* amorphous InGaZnO4 (cooled at 3 K/ps), O atom (bonded to 2 In and 2 Ga; 3.08 Å from the defect) at an O vacancy (charge 0; the missing O was bonded to 3 In; nearest metals In at 1.9 Å, In at 2.0 Å, In at 2.1 Å, Zn at 2.9 Å and Ga at 3.4 Å): LAK on r2SCAN geometries (remark: such values missed their lab check; a learned potential made the glass) C_Q(¹⁷O) -3.68 MHz